DFT results

formula & symmetry & case & method & remark & result \\
\hline
AgIn & - & film, in (100) orientation,, thickness ≈ 13 Å, indices referred to the ordered cell, Bi substituted for the outermost In & LDA & - & DOS near EF (about ±0.2 eV) 0.350 states/eV per atom \\
YFe6Si6 & P6/mmm & (10-11) slab, d_slab = 7.4 Å & r2SCAN & - & electron work function 4.6 eV \\
Sc2SiTe & R-3m & As substituting for Si, 1 in 7 & r2SCAN+D3(BJ) & - & DOS near EF (about ±0.4 eV) 0.197 states/eV per atom \\
Zr5Ti2N7 & I4/mmm & - & vdW-DF3-opt2 & - & DOS near EF (about ±0.4 eV) 0.392 states/eV per atom \\
ZrTiTe4 & P2/m & nickel-on-titanium substitution, sublattice concentration 1/4 & HSE06 & - & DOS near EF (about ±0.4 eV) 0.312 states/eV per atom \\
Ca2Zn7Ga & P-4m2 & - & PET-OMat-S (machine-learned potential) & - & isotropic shear modulus μ (Hill approximation) 16.21 GPa; E_Hill 44.11 GPa; C11 66.48 GPa; C12 38.81 GPa; C13 49.32 GPa; C33 72.71 GPa \\
Ba2MnWO6 & I4/mmm & Ta substituting for W, 1 in 4 & HSE06 & not the ground state; doubtful: it includes the strain energy of another functional's geometry & substitution energy E_sub -1.4 eV \\
Ba2UCuO6 & I4/m & - & HSE06 & - & net magnetization 0.1 μB per atom \\
Cd8Se5Te3 & Pm & antimony-on-selenium substitution (site 1 of 5), sublattice concentration 1/10 & r2SCAN & - & unit-cell edge length a 7.322 Å; cell length b 4.416 Å; cell parameter along the c axis 15.58 Å; average distance from the impurity site to the 4 nearest atoms 2.753 Å; ΔV_atom/V_atom 1.116 % \\
TaRu & Cmmm & (100) slab, d_slab = 12.2 Å & v2-sregTM & - & electron work function 4.0 eV \\
americium phosphide & Fm-3m & (110) slab, d_slab = 8.0 Å & HLE17 & - & net magnetization 3.0 μB per atom \\
ReFeP & Pnma & (010) slab, d_slab = 7.5 Å & LDA & - & DOS near EF (about ±0.2 eV) 0.916 states/eV per atom; DOS spin polarization near EF -18.19 %; highest spin magnetic moment among all atomic sites 1.529 μB \\